Calculations on intermetallic RuNiAl2 (space group P4/mmm, No. 123) with SevenNet-l3i5 (machine-learned potential) yield an E_form of -0.65 eV per atom.